Computed values

r2SCAN+rVV10 predicts that C10H11N3O3 in P-1 has a m_e* along a of 4.5 m0, an electron effective mass at 2° from the normal to the ac plane of 6.5 m0 and an effective mass of electrons at an angle of 4° to the normal of the ab plane of 25 m0.